cubic YZr26P27 (space group #225) was studied in a learned potential, quasi-harmonic to first order, on a structure that the potential relaxed and DFT didn't, where its α_c (300 K, MLIP) equals 8.3 ×10⁻⁶ K⁻¹.